| Crystal | Space group | Theory | Result |
|---|---|---|---|
| BaScSn | P4/nmm | DFT (r2SCAN) | absolute value of the nuclear quadrupole coupling constant of scandium 5.23 MHz; position of the highest-frequency peak in the scandium NQR spectrum 1.12 MHz; electric field gradient Vzz at Sn 4.55 ×10²¹ V/m²; tin electric field gradient (EFG) asymmetry parameter 0.00 |
| CaBr2·6H2O | P321 | r2SCAN+rVV10 | absolute value of the nuclear quadrupole coupling constant of bromine 52.1 MHz; position of the highest-frequency peak in the bromine NQR spectrum 26.1 MHz |
| La3MnGaSe7 | P63 | r2SCAN+rVV10 | absolute value of the nuclear quadrupole coupling constant of manganese 2.92 MHz; position of the highest-frequency peak in the manganese NQR spectrum 0.875 MHz; electric field gradient Vzz at Ga -0.198 ×10²¹ V/m²; gallium electric field gradient (EFG) asymmetry parameter 0.00; absolute value of the nuclear quadrupole coupling constant of gallium 0.821 MHz; position of the highest-frequency peak in the gallium NQR spectrum 0.410 MHz |
| LaNiCu2Al4 | R-3m | DFT (r2SCAN) | absolute value of the nuclear quadrupole coupling constant of nickel 4.27 MHz; position of the highest-frequency peak in the nickel NQR spectrum 2.14 MHz; electric field gradient Vzz at Cu -0.78 ×10²¹ V/m²; copper electric field gradient (EFG) asymmetry parameter 0.00; absolute value of the nuclear quadrupole coupling constant of copper 4.13 MHz; position of the highest-frequency peak in the copper NQR spectrum 2.07 MHz |
| TaBS | P-3m1 | r2SCAN+rVV10 | absolute value of the nuclear quadrupole coupling constant of boron 0.378 MHz; position of the highest-frequency peak in the boron NQR spectrum 0.189 MHz; electric field gradient Vzz at S -2.71 ×10²¹ V/m²; sulfur electric field gradient (EFG) asymmetry parameter 0.00; absolute value of the nuclear quadrupole coupling constant of sulfur 4.55 MHz; position of the highest-frequency peak in the sulfur NQR spectrum 2.28 MHz |
| K2ThMo3O12 | C2/c | DFT (r2SCAN) | absolute value of the nuclear quadrupole coupling constant of thorium 870 MHz; position of the highest-frequency peak in the thorium NQR spectrum 256 MHz |
| Rb5As2I2 | Cmce | r2SCAN+rVV10 | absolute value of the nuclear quadrupole coupling constant of iodine 72.8 MHz; position of the highest-frequency peak in the iodine NQR spectrum 21.5 MHz |
| NaLuZn2F8 | I422 | DFT (r2SCAN) | absolute value of the nuclear quadrupole coupling constant of lutetium 296 MHz; position of the highest-frequency peak in the lutetium NQR spectrum 63.4 MHz; electric field gradient Vzz at Zn 13.6 ×10²¹ V/m²; zinc electric field gradient (EFG) asymmetry parameter 0.11; absolute value of the nuclear quadrupole coupling constant of zinc 40.1 MHz; position of the highest-frequency peak in the zinc NQR spectrum 12.0 MHz |
| KCmO2 | R-3m | DFT (r2SCAN) | absolute value of the nuclear quadrupole coupling constant of oxygen 0.119 MHz; position of the highest-frequency peak in the oxygen NQR spectrum 0.036 MHz |
| ordered Cs0.5Na0.5MgSb | P4mm | r2SCAN+rVV10 | absolute value of the nuclear quadrupole coupling constant of sodium 2.90 MHz; position of the highest-frequency peak in the sodium NQR spectrum 1.45 MHz; electric field gradient Vzz at Mg -0.63 ×10²¹ V/m²; magnesium electric field gradient (EFG) asymmetry parameter 0.21; absolute value of the nuclear quadrupole coupling constant of magnesium 3.03 MHz; position of the highest-frequency peak in the magnesium NQR spectrum 0.900 MHz |
| RbCoPuCl6 | P312 | r2SCAN+U | absolute value of the nuclear quadrupole coupling constant of cobalt 80.9 MHz; position of the highest-frequency peak in the cobalt NQR spectrum 17.3 MHz; electric field gradient Vzz at Cl -6.03 ×10²¹ V/m²; chlorine electric field gradient (EFG) asymmetry parameter 0.79; absolute value of the nuclear quadrupole coupling constant of chlorine 11.9 MHz; position of the highest-frequency peak in the chlorine NQR spectrum 6.54 MHz |
| Cs2HfI5Cl | I4mm | r2SCAN+rVV10 | absolute value of the nuclear quadrupole coupling constant of hafnium 969 MHz; position of the highest-frequency peak in the hafnium NQR spectrum 208 MHz; electric field gradient Vzz at Cl 4.91 ×10²¹ V/m²; chlorine electric field gradient (EFG) asymmetry parameter 0.00; absolute value of the nuclear quadrupole coupling constant of chlorine 9.69 MHz; position of the highest-frequency peak in the chlorine NQR spectrum 4.85 MHz |